Simulation summary

formula; case; functional; remark; d(In–H) [Å]; minimum bond distance r_min(In–Cl) [Å]; longest In-Cl bond distance [Å]; height z (z = 0 at the top heavy atom of the adsorbate-free surface) [Å]
Si(100)-(2×1), with one H on each dimer atom; In atom (bonded to H and 3 Cl) of intact adsorbed InCl3, coverage 0.85 per nm²; r2SCAN+rVV10; at best metastable, as a reacted form is lower; 2.00; 2.31; 2.33; 2.8